Q: What does PET-MAD-S 1.6 (machine-learned potential) give for AgAuSnTiTe4 (space group C2, monoclinic)?
A: The mixing enthalpy with respect to Fmm2 Ag2SnTiTe4 and Fmm2 Au2SnTiTe4 is 0.307 meV per atom.

Task: estimate the PBEsol result for Ag3AuSn2Ti2Te8 (space group C2).
Answer: mixing enthalpy with respect to Fmm2 Ag2SnTiTe4 and Fmm2 Au2SnTiTe4 0.554 meV per atom